Computed values

Q: What does hybrid DFT (HSE06) give for GeMnSc in I4/mmm (remark: doubtful: the cells may be in different spin or electronic states, so their differences needn't come from the stated change)?
A: The net spin moment is 1.16 μB/atom.

Q: What does DFT (r2SCAN) give for the (110) surface of FeNiZn2 in P4/mmm (3.7 Å film)?
A: The net spin moment is 0.64 μB/atom.

Task: estimate the DFT (r2SCAN) result for the (110) surface of AlCoRh2 in Fm-3m (6.3 Å film).
Answer: net spin moment 0.81 μB/atom

Task: estimate the DFT (r2SCAN) result for GeMn12Si3 in Pm-3m (remark: doubtful: the cells may be in different spin or electronic states, so their differences needn't come from the stated change).
Answer: net spin moment 0.25 μB/atom

Task: estimate the BEEF-vdW result for the (010) surface of double perovskite La2MnNiO6 in P21/c (10.8 Å film).
Answer: net spin moment 0.50 μB/atom

Q: What does DFT (r2SCAN) give for AgCuFe2Pd6 in Cm?
A: The net spin moment is 0.77 μB/atom.

Task: estimate the HSEsol result for a (11-20)-oriented film of As2CrLa (about 8 Å thick (on the ordered crystal's own axes)).
Answer: net spin moment 0.76 μB/atom

Experiment gives LaFeO3 (orthorhombic perovskite, Pnma) a saturation moment per atom of 0.0088 μB (single crystal, in a saturating field, weak ferromagnetic moment of canted antiferromagnet, bulk).
Q: What does DFT (r2SCAN) give for LaFeO3 in R-3c?
A: The net spin moment is 0.80 μB/atom.

Task: estimate the rVV10 result for MoNbTe8V2 in Pmm2.
Answer: net spin moment 0.15 μB/atom

Q: What does HSE06+SOC give for Cl3KMn in P4/mbm (remark: not the ground state)?
A: The net spin moment is 1.00 μB/atom.

Q: What does DFT (PBEsol) give for the (001) surface of NaCl-type NpS (8.1 Å film)?
A: The net spin moment is 2.05 μB/atom.

Q: What does hybrid DFT (HSE06) give for the (001) surface of CoNiPd in C2/m (10.1 Å film)?
A: The net spin moment is 1.13 μB/atom.

Task: estimate the HISS result for the (100) surface of Br5Cs2Ni in I4mm (15.0 Å film).
Answer: net spin moment 0.12 μB/atom

Task: estimate the r²SCAN+D3(BJ) result for a 2D form of Hf3S10V2 in C2/m (2 layers).
Answer: net spin moment 0.13 μB/atom

Q: What does optB88-vdW give for the (100) surface of YMnPdSi2 in I-4m2 (8.0 Å film)?
A: The net spin moment is 0.66 μB/atom.

Q: What does DFT (r2SCAN) give for Co2Ga2Hf2IrRh in P-4m2?
A: The net spin moment is 0.25 μB/atom.

Q: What does rMS-RPBEl give for a (100)-oriented film of C2NiSc (about 8 Å thick, with Cu for the outermost Ni)?
A: The net spin moment is 0.07 μB/atom.

Task: estimate the DFT (LDA) result for Br6CdMn2 in P-31m.
Answer: net spin moment 1.11 μB/atom

Q: What does DFT (PBEsol) give for the (100) surface of Co3Cr in I4/mmm (5.2 Å film) (remark: doubtful)?
A: The net spin moment is 0.95 μB/atom.

Q: What does DFT (PBEsol) give for Mn2FePdCo2 in P4mm?
A: The net spin moment is 2.12 μB/atom.

Task: estimate the BEEF-vdW result for a (100)-oriented film of Al2Mo2Ti (about 10 Å thick (on the ordered crystal's own axes), with Co for the outermost Al).
Answer: net spin moment 0.20 μB/atom

Q: What does PBEsol+SOC give for the (001) surface of NpS2 in P4/nmm (22.4 Å film)?
A: The net spin moment is 1.04 μB/atom.

In the lab, MnCoGe (Pnma) shows a saturation moment per atom of 1.38 μB (TiNiSi type).
Task: estimate the DFT (r2SCAN) result for MnCoGe in Pnma.
Answer: net spin moment 1.33 μB/atom

Task: estimate the DFT (PBEsol) result for Au5Fe in C2/m.
Answer: net spin moment 0.51 μB/atom